Computed values

| Formula | Symmetry | System | Functional | Remark | Lowest optical-branch frequency at the BZ center (negative for an imaginary mode) [cm^-1] |
|---|---|---|---|---|---|
| MgSiV2O8 | Amm2 | - | PET-OMat-S (machine-learned potential) | - | -177.3 |
| In5AlN4P2 | Cm | - | MACE-MPA-0+D3(BJ) (machine-learned potential) | - | 52.20 |
| alpha-lithia | - | +2% biaxial strain in the (111) plane | PBE+D3(BJ) | - | 436.9 |
| In6Sn | C2/m | - | MACE-MPA-0 (machine-learned potential) | doubtful: it relaxed to a cell whose proportions differ from the given one's by over 8% | 12.77 |